DFT results

crystal, symmetry, case, theory, single stable charge state of the dopant [e]
AlIn3As4, P-43m, "Y_In, an ordered alloy", HSE, 0.00
tetragonal PbTiO3, P4mm, Hf on Ti's site, HSE, 0.00